| compound | space group | case | experiment | functional | result |
|---|---|---|---|---|---|
| Mg₄ZnHgAs₄ | P3m1 | [0001] axis strained uniaxially by -3% | - | LDA | optical absorption threshold at 10 per micron 1.356 eV; reflectance at 589 nm 44.48 %; refractive index at 589 nm 4.566; imaginary refractive index (589 nm) 1.383; refractive index at 193 nm 0.908; imaginary refractive index (193 nm) 2.467 |
| Pb₄SSe₂Te | Fmmm | - | - | HSE06 | optical absorption threshold at 10 per micron 1.788 eV; reflectance at 589 nm 51.68 %; refractive index at 589 nm 5.780; refractive index at 193 nm 0.824; imaginary refractive index (193 nm) 1.450 |
| beta-GaSe | P63/mmc | - | GaSe (phase not stated): refractive index = 2.75 (single crystal, at 1547 nm) | HSE06+D3 | optical absorption threshold at 10 per micron 3.619 eV; reflectance at 589 nm 21.98 %; refractive index at 589 nm 2.765; imaginary refractive index (589 nm) 0.025; refractive index at 193 nm 2.044; imaginary refractive index (193 nm) 2.128 |
| La₂AlInO₆ | R-3 | - | - | TASK | optical absorption threshold at 10 per micron 5.952 eV; reflectance at 589 nm 10.66 %; refractive index at 589 nm 1.970; imaginary refractive index (589 nm) 0.000; refractive index at 193 nm 2.554; imaginary refractive index (193 nm) 0.566 |
| AuBSe2 | I-42d | - | - | MVS | optical absorption threshold at 10 per micron 2.698 eV; reflectance at 589 nm 29.34 %; refractive index at 589 nm 3.363; imaginary refractive index (589 nm) 0.032; refractive index at 193 nm 2.249; imaginary refractive index (193 nm) 1.401 |
| CaHF | P4222 | - | - | PBEsol | optical absorption threshold at 10 per micron 3.661 eV; reflectance at 589 nm 8.954 %; refractive index at 589 nm 1.854; imaginary refractive index (589 nm) 0.000; refractive index at 193 nm 1.803; imaginary refractive index (193 nm) 1.053 |
| ordered Sn₀.₅Ge₀.₅O | Pc | - | - | MGGAC | optical absorption threshold at 10 per micron 3.371 eV; reflectance at 589 nm 19.25 %; refractive index at 589 nm 2.564; imaginary refractive index (589 nm) 0.000; refractive index at 193 nm 1.704; imaginary refractive index (193 nm) 1.206 |
| Ga4Al2N5P | Cm | at 6 GPa | - | mTASK | optical absorption threshold at 10 per micron 4.414 eV; reflectance at 589 nm 15.99 %; refractive index at 589 nm 2.333; imaginary refractive index (589 nm) 0.003; refractive index at 193 nm 2.832; imaginary refractive index (193 nm) 0.928 |
| ordered Ba₀.₂₅Sr₀.₇₅O₂ | Pmm2 | +2.25% shear, axes [001] and [100] | - | TASK | optical absorption threshold at 10 per micron 7.737 eV; reflectance at 589 nm 5.281 %; refractive index at 589 nm 1.597; imaginary refractive index (589 nm) 0.000; refractive index at 193 nm 1.741; imaginary refractive index (193 nm) 0.008 |
| NaCd₂InS₄ | Amm2 | - | - | r2SCAN | optical absorption threshold at 10 per micron 2.992 eV; reflectance at 589 nm 17.75 %; refractive index at 589 nm 2.449; imaginary refractive index (589 nm) 0.124; refractive index at 193 nm 2.122; imaginary refractive index (193 nm) 1.359 |
| Cu₂SiSe₃ | Cc | +3% (100) biaxial strain | - | r2SCAN | optical absorption threshold at 10 per micron 1.219 eV; reflectance at 589 nm 31.51 %; refractive index at 589 nm 3.189; imaginary refractive index (589 nm) 1.038; refractive index at 193 nm 2.317; imaginary refractive index (193 nm) 1.915 |
| BeHgZnS₃ | Imm2 | - | - | PBEsol | optical absorption threshold at 10 per micron 2.422 eV; reflectance at 589 nm 26.35 %; refractive index at 589 nm 3.094; imaginary refractive index (589 nm) 0.206; refractive index at 193 nm 2.785; imaginary refractive index (193 nm) 2.118 |
| LaYbH₂O₄ | Pm | -2.4% biaxial strain parallel to (100), zero out-of-plane strain | - | RS-DDH | optical absorption threshold at 10 per micron 7.195 eV; reflectance at 589 nm 8.632 %; refractive index at 589 nm 1.832; imaginary refractive index (589 nm) 0.000; refractive index at 193 nm 2.126; imaginary refractive index (193 nm) 0.004 |
| Ca₄HfPtO₈ | P2/m | -3% (010) biaxial strain | - | HSE06 | optical absorption threshold at 10 per micron 4.732 eV; reflectance at 589 nm 12.18 %; refractive index at 589 nm 2.072; imaginary refractive index (589 nm) 0.000; refractive index at 193 nm 2.154; imaginary refractive index (193 nm) 0.796 |
| scheelite-type LuVO4 | I41/a | +1% uniaxial strain along [110] | - | r2SCAN | optical absorption threshold at 10 per micron 3.432 eV; reflectance at 589 nm 18.39 %; refractive index at 589 nm 2.501; imaginary refractive index (589 nm) 0.000; refractive index at 193 nm 2.132; imaginary refractive index (193 nm) 1.276 |
| Na₂BeGeSb₂ | P3m1 | - | - | r2SCAN | optical absorption threshold at 10 per micron 1.731 eV; reflectance at 589 nm 42.38 %; refractive index at 589 nm 4.330; imaginary refractive index (589 nm) 1.284; refractive index at 193 nm 1.003; imaginary refractive index (193 nm) 2.060 |